## CoRh₂Sb₃ (Pnma), no spin
r2SCAN+rVV10 results
average volume per atom: 17.7 Å³/atom

## Fe₂MoO₆ (R3m)
r2SCAN results
noncollinear (NCL) energy gain ΔE vs. the lowest collinear (CL) state: 10.7 meV per magnetic atom
stabilisation energy of non-collinear magnetic order at fixed crystal structure: 20.9 meV per magnetic atom
energy gain of noncoplanar order over the lowest coplanar or collinear state: 0.0 meV per magnetic atom
energy lowering from the trial's own spin structure to the most stable one found, whether collinear or non-collinear: 12.2 meV per magnetic atom
angle between the nearest non-collinear spins: 120 degrees
net magnetic moment per magnetic atom with unconstrained spin directions: 0.00 μB

## Cu3MnGa2Se6 (Fdd2)
r2SCAN results
bulk modulus: 66 GPa

## Mn₃Se₂S (P6̄m2)
r2SCAN+rVV10 results
average volume per atom: 18.8 Å³/atom